Calculated properties

formula, symmetry, system, theory, remark, result
amorphous InGaZnO4 (cooled at 270 K/ps), -, "O atom (bonded to 3 In and 1 Zn; 3.56 Å from the defect) at interstitial H (charge -1; as a hydroxyl; nearest metals In at 2.7 Å, In at 2.8 Å, Ga at 3.2 Å, In at 3.5 Å and Zn at 3.5 Å)", HSE06 on r2SCAN geometries, "such values missed their lab check; a learned potential made the glass; it may ionize in a larger cell; metals trap two of the electrons, and in HSE06 such forms are almost never as stable as charge +1", quadrupole coupling C_Q of ¹⁷O -2.42 MHz
alpha-quartz SiO2, P3221, "Zr on Si's site next to a vacancy of Si, charge 0, atom: O with 1 Si at 1.60 Å and 1 Zr at 2.07 Å, 1.7 Å from the defect", PBEsol ΔSCF on r2SCAN geometries, such values missed their lab check, core-level O 1s binding-energy shift (relative to the perfect crystal) -1.88 eV